First-principles data

1. Cl₅FrK₄ (Immm): r2SCAN+rVV10 mh* along b 0.33 m0
2. C10H13NO2S (P-1): r2SCAN+rVV10 bulk modulus B 10 GPa
3. Y2In5Ga (Pbam): DFT-r2SCAN interband imaginary permittivity ε″ at 0.5 eV 66, interband imaginary permittivity ε″ at 0.75 eV 27, interband imaginary permittivity ε″ at 1 eV 37, interband imaginary permittivity ε″ at 1.25 eV 41, interband imaginary permittivity ε″ at 1.5 eV 38, interband imaginary permittivity ε″ at 2 eV 28
4. Co₄SiY (Cmmm): DFT-r2SCAN NN Co–Co separation 2.40 Å, NN Co–Si separation 2.49 Å, NN Y–Co separation 2.79 Å